{"formula": "low-density amorphous InGaZnO4 (5.53 g/cm³)", "case": "Zn atom (bonded to 5 O; to 4 O without the defect; 3.23 Å from the defect) at an O vacancy (charge 0; the missing O was bonded to 1 In, 1 Ga and 1 Zn; nearest metals Zn at 2.2 Å, In at 2.2 Å, Ga at 2.6 Å, Zn at 3.2 Å and Zn at 3.3 Å)", "xc": "HSE06 on r2SCAN geometries", "remark": "such values missed their lab check; a learned potential made the glass; it may ionize in a larger cell; the sign means little, as η is near 1", "⁶⁷Zn quadrupolar coupling constant C_Q [MHz]": 22.0}